Simulation summary

r2SCAN with semicore states predicts that an In atom (bonded to 4 O at 2.03 to 2.25 Å) in amorphous InGaZnO4 of low density (4.75 g/cm³) (defect-free, quenched sample 3) (remark: such values missed their lab check, which had only other elements; a learned potential made the glass) has a quadrupole coupling C_Q of ¹¹⁵In of 425 MHz. transition-state theory on optB88-vdW//r2SCAN+rVV10 gives the reaction MoF6 → MoF5* + F* at a full inhibitor layer of butanethiol (bound by BuSH → C4H9* + S* + ½ H2; 2.7 per nm²), less one molecule per cell, on W(110) (clean surface) (1.48 nm² supercell, gas pressure 10 Pa) (remark: not checked against measurements; from a constrained structure, not a true saddle; with estimated vibrations) a log10 of the net rate per site in s⁻¹, ignoring competing reactions (250 °C) of 4.2, a log10 of the net rate per site in s⁻¹, ignoring competing reactions (400 °C) of 4.1 and a log10 of the net rate per site in s⁻¹, ignoring competing reactions (550 °C) of 4.0. transition-state theory on rev-vdW-DF2//r2SCAN+rVV10 predicts that bis(cyclopentadienyl)cobalt adsorbed on a full inhibitor layer of (dimethylamino)trimethylsilane (bound by SiMe3(NMe2) → SiC5H14N* + ½ H2; 2.0 per nm²) on Co(0001) (clean surface) (1.47 nm² supercell, gas pressure 10 Pa) (remark: not checked against measurements; its electronic state is in doubt; with estimated vibrations) has a log10 of the equilibrium fractional coverage by the intact molecule, ignoring reactions (250 °C) of -7.1. rev-vdW-DF2 gives an adlayer of NH2 on Rh(111) (1.01 nm² cell) a mean formation energy per adsorbate (1.0 per nm², against NH3(g) and H2(g)) of -0.48 eV, a mean formation energy per adsorbate (4.0 per nm², against NH3(g) and H2(g)) of -0.41 eV, a mean formation energy per adsorbate (6.0 per nm², against NH3(g) and H2(g)) of -0.34 eV, a mean formation energy per adsorbate (7.9 per nm², against NH3(g) and H2(g)) of -0.31 eV and a mean formation energy per adsorbate (11.9 per nm², against NH3(g) and H2(g)) of 0.07 eV. r2SCAN+rVV10 predicts that vacancy-compensated Al-doped Pca2₁ ZrO₂, Al on 6.25% of cation sites and vacancies on 1.56% of O sites (coherently strained (111) film, 0% biaxial, disorder represented by one Zr₃₀Al₂O₆₃ quasirandom cell, single ferroelectric domain, 1-axis long, 3-axis parallel to the fluorite-referenced polarization) has a clamped-ion elastic constant C33 of 437 GPa. HSE06 ΔSCF on r2SCAN+rVV10 geometries gives a Cl atom (bonded to Mo, and to Zr of the surface; accepting an H bond from O) of intact adsorbed MoO2Cl2 on hydroxylated monoclinic ZrO2(-111), with 4.5 bridging OH per nm² (coverage 0.75 per nm²) (remark: its lab check passed, but had no case like this; a bond of the surface opens) a core-level Cl 2p3/2 binding energy (from the vacuum level of the adsorbate-free surface, calibrated to one measured line) of 203.08 eV. r2SCAN+rVV10 predicts that a 5-layer stack of WS2 in AbA CaC AbA BcB CaC stacking (stacking written from the bottom layer up, anion sites capitalized) has a spacing between the facing atomic planes of layers 1 and 2 (from the bottom) of 3.131 Å, a spacing between the facing atomic planes of layers 2 and 3 (from the bottom) of 3.120 Å, a spacing between the facing atomic planes of layers 3 and 4 (from the bottom) of 3.119 Å and a spacing between the facing atomic planes of layers 4 and 5 (from the bottom) of 3.129 Å. r2SCAN+rVV10 gives the etch step F2(g) → F (on a further Si) + F (on its neighbour Si), with the surface's Si-Si parted (the first reaction of F2 near the Si-Si dimer bond of (*Si)2(*SiH)SiH; doped with P; P in place of a subsurface Si, two bonds from the site) on Si(100)-(2×1), with one H on each dimer atom (1.18 nm² cell) (remark: this method missed its lab check on barriers; another bond may react more easily; no saddle was found; the path was followed in a higher electronic state) an activation barrier (from the start of the path) of 0.00 eV. r2SCAN+rVV10 gives tricarbonyl(trimethylenemethane)ruthenium adsorbed on a full inhibitor layer of aniline (bound by aniline → C6H6N* + ½ H2; 2.6 per nm²) on Mo(110) (clean surface) (1.54 nm² supercell) a shortest distance from the molecule's O to an inhibitor's H of 2.39 Å, a height of the precursor's Ru above the undisturbed layer's top heavy atom of 4.0 Å and a net Bader charge of the adsorbed molecule of -0.03 e. optB88-vdW//rev-vdW-DF2 gives Co/Si-terminated CoSi(100) with an adlayer of N atoms (surface cell area 1.17 nm²) (remark: not checked against measurements; lies above a mixture of thinner and denser layers in rev-vdW-DF2) a mean formation energy per adsorbate (5.1 per nm², against N2(g)) of 0.09 eV. r2SCAN predicts that a Ga atom (bonded to 4 O; 3.08 Å from the defect) at an O vacancy holding one H (charge -1; as H on metal; the missing O was bonded to 1 In, 2 Ga and 1 Zn; nearest metals Ga at 1.6 Å, In at 1.8 Å, Ga at 2.1 Å, Zn at 2.6 Å and Zn at 3.6 Å) in amorphous In-Ga-Zn-O (In:Ga:Zn = 1:2:1) (remark: such values missed their lab check; a learned potential made the glass; metals trap two of the electrons, and in HSE06 such forms are almost never as stable as charge +1) has a quadrupole coupling C_Q of ⁷¹Ga of 17.9 MHz and a field-gradient asymmetry η of 0.74. r2SCAN+rVV10 predicts that AlMe2Cl adsorbed on bare tetragonal SrTiO3(001), TiO2-ended (coverage 0.83 per nm², reacted: split into AlCH3 (on O and Sr), CH3 (on Ti) and Cl (on Ti), 1 Al-C and 1 Al-Cl bonds opened) (remark: not checked against measurements; the real surface's reconstruction is left out; counts from the monomer, though the vapour can be largely dimers; other products may be lower) has a reactive adsorption energy from the gas (negative if exothermic) of -3.47 eV. HSE06 on r2SCAN geometries (VASP) gives substitutional Fe on the Ga site at the (111) extrinsic stacking fault in GaAs (space group F4̄3m) (net charge 0, measured from its energy on the bulk site) (remark: not checked against measurements) a site energy (1.2 Å from the fault's middle towards the anion face, in cubic stacking) of -0.011 eV, a site energy (2.0 Å from the fault's middle towards the cation face, in hexagonal stacking) of -0.022 eV and a site energy (4.5 Å from the fault's middle towards the anion face, in hexagonal stacking) of -0.026 eV. r2SCAN+rVV10 gives tetragonal (P42/nmc) Hf0.5Zr0.5O2 with Y on 3.12% of the cation sites, Sc on 3.12% of the cation sites and compensating vacancies on 1.56% of the O sites (stress-free, one quasi-random Hf15Zr15YScO63 cell) a mean Born effective charge of Y of 3.98 e, a mean Born effective charge of Hf of 5.30 e, a mean Born effective charge of Zr of 5.38 e, a mean Born effective charge of Sc of 3.89 e and a mean Born effective charge of O of -2.67 e. PBE0-D3(BJ)//ωB97X-D3(BJ) gives MoCl₄I → MoCl₄ + I (gas phase) (remark: not checked against measurements) a bond dissociation energy at 0 K of 0.69 eV. r2SCAN-D4//ωB97X-D3(BJ) gives dissociative electron attachment to gas-phase CrO₂Cl₂ yielding Cl⁻ and CrO₂Cl (remark: not checked against measurements; the double hybrid and the other functionals disagree) a thermochemical threshold energy at 0 K of -0.16 eV. r2SCAN+rVV10 gives polar orthorhombic Hf₀.₅Zr₀.₅O₂ (space group 29) with a cation-site Ti fraction of 6.25% ((111) thin film, in-plane biaxial strain +2%, one Hf₁₅Zr₁₅Ti₂O₆₄ quasirandom supercell, homogeneous ferroelectric switching with the path passing through the tetragonal polymorph) a volume per cation site (at the transition state) of 33.80 Å³ and a calculated band gap (at the transition state) of 3.51 eV. r2SCAN ΔSCF on r2SCAN+rVV10 geometries predicts that a surface O atom (bonded to 2 Hf; 3.5 Å below the adsorbate-free surface's top heavy atom) beside reacted InMe3 (split into C2H6In (on F) and CH3 (on Hf)) on fluorinated monoclinic HfO2(-111), with 18.3 F per nm² (coverage 0.76 per nm²) (remark: its lab check passed, but had no case like this; the surface is metastable, as it has a lower form; other products may be lower) has a core-level O 1s binding energy (from the vacuum level of the adsorbate-free surface, calibrated to one measured line) of 536.86 eV, a core-level O 1s binding-energy shift (relative to the substrate's own line) of -0.98 eV, an initial-state part of the O 1s shift (relative to the substrate's own line) of -0.86 eV and a final-state (screening) part of the O 1s shift (relative to the substrate's own line) of -0.12 eV. r2SCAN predicts that the Ti–vacancy pair (Ti_Ru–V_Ru) in hcp Ru (in the most stable geometry along its diffusion pathway) (remark: a rival form or path lies close; the same calculation in PBEsol missed its lab check) has a relaxation volume of -2.1 Å³. r2SCAN gives N-doped Pca2₁ ZrO₂ with N substituting on 3.12% of the anion sublattice and compensating O vacancies on 1.56% of O sites (monodomain (111) epilayer, biaxial strain ε_∥ = +2%, Zr₃₂O₆₁N₂ cell, longest lattice axis as 1, direction of P from the fluorite parent as 3) (remark: not checked against measurements) an elastic constant C11 of 278 GPa, an elastic constant C22 of 365 GPa, an elastic constant C33 of 375 GPa, an elastic constant C23 of 116 GPa, an elastic constant C13 of 75 GPa and an elastic constant C12 of 97 GPa. harmonic transition-state theory on RPBE//rev-vdW-DF2 predicts that SiI₂OC(CH₃)(CHC(CH₃)(O))* → acac* + SiI₂* on the Si-terminated PtSi(011) surface (b < a < c) (acac: acetylacetonate) (remark: a much lower path may exist) has a log10 of the forward rate constant in s⁻¹ (200 °C) of -0.9, a log10 of the forward rate constant in s⁻¹ (300 °C) of 1.7, a log10 of the forward rate constant in s⁻¹ (400 °C) of 3.6 and a log10 of the backward rate constant in s⁻¹ (300 °C, per site at unit coverages) of 3.6. B2GP-PLYP-D3(BJ)//ωB97X-D3(BJ) gives the gas-phase electron-impact dissociative ionization Ru(NH₃) + e⁻ → NH₃⁺ + Ru + 2e⁻ (remark: not checked against measurements; a ground state's spin is unsure; an atom's spin-orbit lowering may be too small) a thermochemical threshold energy at 0 K of 10.44 eV. PBEsol on HSE06 geometries gives Fe on Sn's site in rutile SnO2 (space group P42/mnm) (charge 0, spin 2, about D2h symmetry, nucleus: Sn with 6 O at 2.05 to 2.11 Å, 3.16 Å from the atom with the most spin, mean of 2 alike) a net spin on the atom (in its Voronoi cell) of 0.008 electrons. PBE0-D3(BJ)/SMD//B3LYP-D4 gives OH⁻ attack on SiH(SiH₃)₂-H (a cluster representing silicon) with Si–H cleavage in water (6 additional explicit water molecules, 1 M etchant, associative mechanism) (remark: this method missed its lab check; the change with temperature is unreliable) a log10 of the Eyring rate per bond in s⁻¹ (80 °C, 1 mol/L of etchant) of 2.1. r2SCAN predicts that an O atom (bonded to 1 Ga and 3 Zn; 3.01 Å from the defect) at interstitial H (charge +1; as a hydroxyl; nearest metals Ga at 2.2 Å, Zn at 2.4 Å, Zn at 2.5 Å, Zn at 2.6 Å and Ga at 2.7 Å) in amorphous gallium-zinc oxide (1:1 Ga:Zn) (remark: not checked against measurements; a learned potential made the glass; without the cell's charged background, about 0.2 eV higher per unit of positive charge; with the core hole its sign may differ) has an initial-state O 1s binding-energy shift (relative to its element's mean in the defect-free film) of 0.02 eV and an initial-state O 1s binding-energy shift (relative to the same atom without the defect) of 0.13 eV. B2GP-PLYP-D3(BJ)//ωB97X-D3(BJ) gives the gas-phase dissociative ionization e⁻ + imidazole → C3H3N2 (SMILES C1=CN=C[N]1) + H⁺ + 2 e⁻ (remark: this method's mean absolute error is over its lab check's limit) a thermochemical threshold energy at 0 K of 17.66 eV. detailed balance with unit sticking on r2SCAN+rVV10//rev-vdW-DF2 gives C₂H₆ on Ni(111) (remark: the same calculation in rev-vdW-DF2 missed its lab check on binding energies) a log10 of the desorption rate constant in s⁻¹ (200 °C) of 11.0, a log10 of the desorption rate constant in s⁻¹ (300 °C) of 11.4 and a log10 of the desorption rate constant in s⁻¹ (400 °C) of 11.7. PBEsol gives a random distribution of molybdenum vacancies in Mo₅Si₃ (space group I4/mcm) (concentration 10% on the molybdenum sublattice, 6.2 per 100 sites overall) a density of 7.81 g/cm³ and a volume change from the perfect crystal with as many sites (uncertain by 0.5 points or more) of -2.1 %. r2SCAN gives an O atom (bonded to 3 In and 1 Zn; 3.78 Å from the defect) at interstitial H (charge -1; as H on metal; nearest metals In at 1.8 Å, In at 2.1 Å, Zn at 2.3 Å, In at 3.2 Å and In at 3.3 Å) in amorphous In-Ga-Zn-O (In:Ga:Zn = 5:1:3) (remark: such values missed their lab check; a learned potential made the glass; usually not the lowest form at this charge; includes a lasting rearrangement of the glass) a quadrupole coupling C_Q of ¹⁷O of 1.67 MHz and a field-gradient asymmetry η of 0.34. a collision-limit estimate on PBE0-D3(BJ) predicts that the gas-phase reaction ZnMe(OPh) → ZnMe + OPh (remark: not checked against measurements) has a log10 of an upper bound on the high-pressure rate constant in s⁻¹ (200 °C) of -14.7, a log10 of an upper bound on the high-pressure rate constant in s⁻¹ (300 °C) of -9.0 and a log10 of an upper bound on the high-pressure rate constant in s⁻¹ (400 °C) of -4.9. r2SCAN gives an In atom (bonded to 6 O at 2.07 to 2.62 Å) in amorphous indium-gallium oxide (2:1 In:Ga) (quenched structure 1, no defects) (remark: such values missed their lab check, which had only other elements; a learned potential made the glass) a quadrupole coupling C_Q of ¹¹⁵In of 266 MHz and a field-gradient asymmetry η of 0.54. r2SCAN gives a Hf–H defect pair (Hf_Si–Hᵢ) in α-quartz SiO₂ (space group P3₂21) (charge -1, C1 symmetry, atom: the defect's H, with 1 Si, 1 Hf and 1 O as neighbours) a single-atom (Einstein) wavenumber (stiffest axis, with all other atoms held) of 1640 cm-1, a single-atom (Einstein) wavenumber (middle axis, with all other atoms held) of 1339 cm-1 and a single-atom (Einstein) wavenumber (softest axis, with all other atoms held) of 980 cm-1.